First-principles data

- ceria (CeO2) (Fm-3m), Ru on Ce's site: DD-RSH-CAM minimum Ru–O interatomic distance in charge state +4 1.67 Å, magnitude of the Ru displacement from its lattice site for defect charge +4 0.02 Å, minimum Ru–O interatomic distance in charge state +3 1.72 Å, magnitude of the Ru displacement from its lattice site for defect charge +3 0.22 Å, minimum Ru–O interatomic distance in charge state +2 1.78 Å, magnitude of the Ru displacement from its lattice site for defect charge +2 0.25 Å